Relaxed structures from a DFT study of AlI3 adsorbed on Al/Ir-terminated IrAl(110) precovered with 2.9 PF3 per nm²

They can include metastable forms and reference structures, such as a clean host or a free molecule. Learned potentials proposed many of the starting structures, and made any amorphous part.

A slab (Al33F9I3Ir32P3), relaxed in rev-vdW-DF2 with the first 32 atoms held:
80
Lattice="10.4141 0 0 -3.4714 9.8185 0 0 0 25" pbc="T T F"
Ir 0.868 1.227 6
Al 3.471 1.227 6
Ir 6.075 1.227 6
Al 8.678 1.227 6
Al 0 3.682 6
Ir 2.603 3.682 6
Al 5.207 3.682 6
Ir 7.81 3.682 6
Ir -0.868 6.136 6
Al 1.736 6.136 6
Ir 4.339 6.136 6
Al 6.943 6.136 6
Al -1.736 8.591 6
Ir 0.868 8.591 6
Al 3.471 8.591 6
Ir 6.075 8.591 6
Al 0 0 8.126
Ir 2.603 0 8.126
Al 5.207 0 8.126
Ir 7.81 0 8.126
Ir -0.868 2.455 8.126
Al 1.736 2.455 8.126
Ir 4.339 2.455 8.126
Al 6.943 2.455 8.126
Al -1.736 4.909 8.126
Ir 0.868 4.909 8.126
Al 3.471 4.909 8.126
Ir 6.075 4.909 8.126
Ir -2.603 7.364 8.126
Al 0 7.364 8.126
Ir 2.603 7.364 8.126
Al 5.207 7.364 8.126
Ir 2.655 3.648 10.226
Al 0.012 3.699 10.245
Ir 7.854 3.651 10.228
Al 1.713 6.128 10.246
Al 6.917 6.119 10.227
Ir -0.898 6.151 10.189
Ir 4.278 6.171 10.229
Ir 6.068 8.591 10.216
Al 3.469 1.215 10.299
Ir 6.06 1.24 10.262
Al 8.674 1.215 10.286
Ir 0.851 1.252 10.252
Al 5.224 3.697 10.26
Al -1.734 8.61 10.264
Ir 0.882 8.584 10.253
Al 3.471 8.607 10.29
Ir 0.869 4.907 12.236
Ir 6.07 4.931 12.249
Ir 7.764 7.353 12.303
Ir 2.57 0.004 12.387
Al 5.192 0.018 12.448
Ir 7.779 0.023 12.377
Al 10.396 0.006 12.388
Al 1.747 2.484 12.43
Al 6.955 2.489 12.423
Al 3.462 4.926 12.396
Al -1.756 4.982 12.418
Al -0.086 7.324 12.397
Al 5.184 7.343 12.413
Ir -0.859 2.517 12.489
Ir 4.359 2.499 12.516
Ir 2.519 7.36 12.496
P -0.87 2.872 14.641
P 4.497 2.699 14.678
P 2.338 7.08 14.652
Al 7.475 7.572 14.678
I 5.202 9.237 14.996
I -1.026 9.415 15.146
F -0.67 4.341 15.181
F 1.083 6.329 15.243
F 5.332 3.867 15.316
F 5.117 1.526 15.54
F 8.23 2.568 15.47
F 3.182 2.91 15.529
F 3.428 6.259 15.454
F 0.167 2.187 15.614
F 2.256 8.327 15.616
I 7.296 6.322 16.848

A slab (Al33F9I3Ir32P3), relaxed in rev-vdW-DF2 with the first 32 atoms held:
80
Lattice="10.4141 0 0 -3.4714 9.8185 0 0 0 25" pbc="T T F"
Ir 0.868 1.227 6
Al 3.471 1.227 6
Ir 6.075 1.227 6
Al 8.678 1.227 6
Al 0 3.682 6
Ir 2.603 3.682 6
Al 5.207 3.682 6
Ir 7.81 3.682 6
Ir -0.868 6.136 6
Al 1.736 6.136 6
Ir 4.339 6.136 6
Al 6.943 6.136 6
Al -1.736 8.591 6
Ir 0.868 8.591 6
Al 3.471 8.591 6
Ir 6.075 8.591 6
Al 0 0 8.126
Ir 2.603 0 8.126
Al 5.207 0 8.126
Ir 7.81 0 8.126
Ir -0.868 2.455 8.126
Al 1.736 2.455 8.126
Ir 4.339 2.455 8.126
Al 6.943 2.455 8.126
Al -1.736 4.909 8.126
Ir 0.868 4.909 8.126
Al 3.471 4.909 8.126
Ir 6.075 4.909 8.126
Ir -2.603 7.364 8.126
Al 0 7.364 8.126
Ir 2.603 7.364 8.126
Al 5.207 7.364 8.126
Ir 6.032 1.255 10.231
Ir 7.865 3.647 10.232
Al 5.215 3.699 10.249
Al 6.944 6.107 10.228
Ir 4.329 6.152 10.202
Ir 0.847 8.604 10.223
Al 3.469 8.596 10.219
Ir 6.085 8.573 10.218
Al 3.445 1.231 10.29
Al 8.668 1.211 10.262
Ir 0.835 1.25 10.265
Al 0.009 3.684 10.288
Ir 2.604 3.686 10.274
Ir -0.84 6.115 10.255
Al 1.741 6.145 10.271
Al -1.735 8.605 10.261
Ir 6.094 4.907 12.248
Ir 7.8 7.341 12.323
Ir 2.589 7.449 12.289
Ir 4.257 9.802 12.272
Al 5.147 0.029 12.401
Al 1.722 2.445 12.434
Al 6.923 2.464 12.356
Al 8.664 4.931 12.436
Al 3.538 4.98 12.375
Al 5.252 7.311 12.431
Al -0.01 7.385 12.404
Ir -0.904 9.814 12.392
Al 6.893 9.779 12.39
Ir 9.521 2.429 12.534
Ir 4.333 2.499 12.509
Ir 0.912 4.938 12.524
P 9.093 2.437 14.67
P 4.543 2.58 14.667
P 1.257 5.208 14.654
Al 7.727 7.37 14.678
I 3.856 8.406 14.672
F 7.762 1.776 15.217
F 2.732 5.478 15.187
I -1.167 9.486 15.182
F 5.125 1.327 15.445
F 5.436 3.676 15.357
F 8.854 3.827 15.396
F 0.562 6.4 15.442
F 3.269 2.764 15.586
F -0.368 1.774 15.736
F 0.945 4.083 15.711
I 6.999 6.491 16.893

A slab (Al33F9I3Ir32P3), relaxed in rev-vdW-DF2 with the first 32 atoms held:
80
Lattice="10.4141 0 0 -3.4714 9.8185 0 0 0 25" pbc="T T F"
Ir 0.868 1.227 6
Al 3.471 1.227 6
Ir 6.075 1.227 6
Al 8.678 1.227 6
Al 0 3.682 6
Ir 2.603 3.682 6
Al 5.207 3.682 6
Ir 7.81 3.682 6
Ir -0.868 6.136 6
Al 1.736 6.136 6
Ir 4.339 6.136 6
Al 6.943 6.136 6
Al -1.736 8.591 6
Ir 0.868 8.591 6
Al 3.471 8.591 6
Ir 6.075 8.591 6
Al 0 0 8.126
Ir 2.603 0 8.126
Al 5.207 0 8.126
Ir 7.81 0 8.126
Ir -0.868 2.455 8.126
Al 1.736 2.455 8.126
Ir 4.339 2.455 8.126
Al 6.943 2.455 8.126
Al -1.736 4.909 8.126
Ir 0.868 4.909 8.126
Al 3.471 4.909 8.126
Ir 6.075 4.909 8.126
Ir -2.603 7.364 8.126
Al 0 7.364 8.126
Ir 2.603 7.364 8.126
Al 5.207 7.364 8.126
Ir 6.045 1.239 10.243
Ir 7.866 3.644 10.232
Ir -0.836 6.117 10.246
Ir 4.34 6.139 10.189
Al 6.948 6.107 10.229
Ir 0.837 8.617 10.22
Al 3.468 8.591 10.231
Ir 6.08 8.576 10.212
Al 3.45 1.228 10.296
Al 8.667 1.205 10.276
Ir 0.837 1.253 10.26
Al 0.011 3.687 10.29
Ir 2.608 3.682 10.268
Al 5.223 3.689 10.253
Al 1.74 6.145 10.253
Al -1.736 8.604 10.262
Ir 2.59 7.381 12.241
Ir 6.107 4.901 12.252
Ir 7.795 7.332 12.31
Ir 4.256 9.787 12.313
Al 1.732 2.448 12.433
Al 6.93 2.449 12.368
Al -1.733 4.949 12.44
Al 3.551 4.96 12.378
Al 5.221 7.303 12.416
Al -0.02 7.381 12.415
Ir -0.885 9.797 12.393
Al 1.698 9.804 12.447
Al 6.907 9.786 12.37
Ir 9.538 2.442 12.522
Ir 4.343 2.488 12.506
Ir 0.932 4.947 12.516
P 1.28 5.342 14.632
P 4.518 2.578 14.668
P 9.099 2.576 14.654
Al 7.391 7.478 14.665
I 4.548 8.671 14.854
F 2.745 5.705 15.137
I -1.38 9.568 15.146
F 7.724 2.025 15.218
F 8.927 4.02 15.288
F 5.41 3.672 15.36
F 0.536 6.543 15.354
F 5.07 1.321 15.46
F 3.231 2.796 15.559
F 1.014 4.259 15.742
F -0.408 1.949 15.775
I 7.118 6.405 16.917

A slab (Al33F9I3Ir32P3), relaxed in rev-vdW-DF2 with the first 32 atoms held:
80
Lattice="10.4141 0 0 -3.4714 9.8185 0 0 0 25" pbc="T T F"
Ir 0.868 1.227 6
Al 3.471 1.227 6
Ir 6.075 1.227 6
Al 8.678 1.227 6
Al 0 3.682 6
Ir 2.603 3.682 6
Al 5.207 3.682 6
Ir 7.81 3.682 6
Ir -0.868 6.136 6
Al 1.736 6.136 6
Ir 4.339 6.136 6
Al 6.943 6.136 6
Al -1.736 8.591 6
Ir 0.868 8.591 6
Al 3.471 8.591 6
Ir 6.075 8.591 6
Al 0 0 8.126
Ir 2.603 0 8.126
Al 5.207 0 8.126
Ir 7.81 0 8.126
Ir -0.868 2.455 8.126
Al 1.736 2.455 8.126
Ir 4.339 2.455 8.126
Al 6.943 2.455 8.126
Al -1.736 4.909 8.126
Ir 0.868 4.909 8.126
Al 3.471 4.909 8.126
Ir 6.075 4.909 8.126
Ir -2.603 7.364 8.126
Al 0 7.364 8.126
Ir 2.603 7.364 8.126
Al 5.207 7.364 8.126
Ir 0.82 1.256 10.232
Ir 6.007 1.271 10.237
Ir -0.846 6.127 10.228
Al -1.73 8.591 10.218
Ir 0.884 8.587 10.219
Al 3.482 8.611 10.226
Ir 6.085 8.58 10.198
Al 3.447 1.224 10.264
Al 8.646 1.224 10.257
Al -0.003 3.689 10.287
Ir 2.616 3.67 10.26
Al 5.198 3.695 10.28
Ir 7.803 3.684 10.27
Al 1.746 6.12 10.263
Ir 4.374 6.129 10.258
Al 6.957 6.144 10.272
Ir 4.297 9.815 12.248
Ir 2.511 0.001 12.271
Ir -2.598 7.431 12.287
Ir 2.623 7.387 12.331
Al 1.648 2.439 12.392
Al 6.864 2.417 12.398
Al -1.698 4.937 12.378
Ir 0.868 4.915 12.393
Al 3.482 4.957 12.41
Al 0.059 7.364 12.386
Al 1.721 9.805 12.411
Al 6.866 9.8 12.38
Ir 9.453 2.427 12.522
Ir 4.263 2.453 12.53
Ir 6.109 4.945 12.519
Al 5.209 7.426 12.467
P 9.241 1.947 14.635
P 3.902 2.289 14.671
P 6.475 5.044 14.66
Al 2.513 7.348 14.685
I -1.238 8.412 14.665
F 7.883 1.359 15.191
F 2.458 1.87 15.193
I 1.104 5.166 15.168
F 7.853 5.597 15.219
F -0.23 0.856 15.303
F 6.525 3.716 15.517
F 4.718 1.28 15.57
F 4.013 3.551 15.615
F 5.548 5.896 15.618
F -1 3.043 15.76
I 3.118 8.346 16.884

A slab (Al33F9I3Ir32P3), relaxed in rev-vdW-DF2 with the first 32 atoms held:
80
Lattice="10.4141 0 0 -3.4714 9.8185 0 0 0 27.5" pbc="T T F"
Ir 0.868 1.227 6
Al 3.471 1.227 6
Ir 6.075 1.227 6
Al 8.678 1.227 6
Al 0 3.682 6
Ir 2.603 3.682 6
Al 5.207 3.682 6
Ir 7.81 3.682 6
Ir -0.868 6.136 6
Al 1.736 6.136 6
Ir 4.339 6.136 6
Al 6.943 6.136 6
Al -1.736 8.591 6
Ir 0.868 8.591 6
Al 3.471 8.591 6
Ir 6.075 8.591 6
Al 0 0 8.126
Ir 2.603 0 8.126
Al 5.207 0 8.126
Ir 7.81 0 8.126
Ir -0.868 2.455 8.126
Al 1.736 2.455 8.126
Ir 4.339 2.455 8.126
Al 6.943 2.455 8.126
Al -1.736 4.909 8.126
Ir 0.868 4.909 8.126
Al 3.471 4.909 8.126
Ir 6.075 4.909 8.126
Ir -2.603 7.364 8.126
Al 0 7.364 8.126
Ir 2.603 7.364 8.126
Al 5.207 7.364 8.126
Ir 0.82 1.257 10.232
Ir 6.028 1.259 10.233
Ir 2.65 3.648 10.234
Ir 7.857 3.652 10.232
Ir -0.864 6.134 10.196
Al 6.943 6.137 10.249
Ir 4.295 6.17 10.232
Ir 0.913 8.556 10.232
Ir 6.071 8.594 10.197
Al 3.455 1.203 10.278
Al 8.664 1.216 10.275
Al 0.015 3.696 10.273
Al 5.225 3.706 10.276
Al 1.73 6.119 10.275
Al -1.735 8.591 10.251
Al 3.481 8.61 10.274
Ir 7.805 0.009 12.28
Ir 0.879 4.906 12.28
Ir 6.1 4.947 12.265
Ir -2.604 7.362 12.271
Ir -0.892 9.785 12.269
Al 1.727 2.437 12.42
Al 6.934 2.475 12.419
Al 3.495 4.907 12.418
Al 1.722 9.804 12.421
Ir 4.337 2.449 12.508
Ir 9.543 2.459 12.503
Al -1.734 4.956 12.489
Al -0.047 7.349 12.486
Ir 2.604 7.364 12.504
Al 5.25 7.381 12.487
Al 6.944 9.77 12.487
P 4.285 2.371 14.678
P 9.496 2.421 14.673
P 2.596 7.294 14.672
F 4.78 1.067 15.426
F 8.105 2.352 15.423
F 2.904 2.513 15.436
F 2.987 5.952 15.415
F -0.213 1.246 15.455
F 5.096 3.417 15.528
F -0.302 3.615 15.495
F 1.262 7.573 15.473
F 3.533 8.261 15.49
I -1.606 8.665 17.343
I 8.425 0.03 18.715
Al -3.12 9.233 19.216
I -2.306 9.185 21.544

A slab (Al32F9Ir32P3), relaxed in rev-vdW-DF2 with the first 32 atoms held:
76
Lattice="10.4141 0 0 -3.4714 9.8185 0 0 0 25" pbc="T T F"
Ir 0.868 1.227 6
Al 3.471 1.227 6
Ir 6.075 1.227 6
Al 8.678 1.227 6
Al 0 3.682 6
Ir 2.603 3.682 6
Al 5.207 3.682 6
Ir 7.81 3.682 6
Ir -0.868 6.136 6
Al 1.736 6.136 6
Ir 4.339 6.136 6
Al 6.943 6.136 6
Al -1.736 8.591 6
Ir 0.868 8.591 6
Al 3.471 8.591 6
Ir 6.075 8.591 6
Al 0 0 8.126
Ir 2.603 0 8.126
Al 5.207 0 8.126
Ir 7.81 0 8.126
Ir -0.868 2.455 8.126
Al 1.736 2.455 8.126
Ir 4.339 2.455 8.126
Al 6.943 2.455 8.126
Al -1.736 4.909 8.126
Ir 0.868 4.909 8.126
Al 3.471 4.909 8.126
Ir 6.075 4.909 8.126
Ir -2.603 7.364 8.126
Al 0 7.364 8.126
Ir 2.603 7.364 8.126
Al 5.207 7.364 8.126
Ir 0.82 1.257 10.232
Ir 6.028 1.26 10.232
Ir 2.65 3.648 10.232
Ir 7.858 3.651 10.232
Ir -0.864 6.134 10.196
Al 6.943 6.137 10.249
Ir 4.295 6.171 10.232
Ir 0.912 8.556 10.232
Ir 6.071 8.594 10.196
Al 3.455 1.204 10.277
Al 8.665 1.216 10.274
Al 0.015 3.696 10.273
Al 5.225 3.707 10.274
Al 1.73 6.12 10.274
Al -1.735 8.591 10.251
Al 3.48 8.61 10.273
Ir 7.805 0.01 12.279
Ir 0.879 4.907 12.279
Ir 6.101 4.947 12.263
Ir 7.81 7.363 12.271
Ir -0.891 9.786 12.267
Al 1.728 2.436 12.419
Al 6.935 2.474 12.418
Al 3.492 4.908 12.417
Al 1.721 9.805 12.419
Ir -0.87 2.457 12.503
Ir 4.338 2.452 12.504
Al -1.733 4.955 12.487
Al -0.047 7.349 12.482
Ir 2.607 7.363 12.503
Al 5.249 7.382 12.488
Al 6.944 9.769 12.482
P 4.289 2.386 14.674
P 9.498 2.413 14.673
P 2.576 7.298 14.672
F 4.819 1.103 15.431
F 8.107 2.365 15.424
F 2.904 2.498 15.431
F 3.066 5.994 15.422
F 1.211 7.465 15.45
F -0.233 1.223 15.456
F 5.072 3.46 15.514
F -0.278 3.594 15.496
F 3.416 8.34 15.501
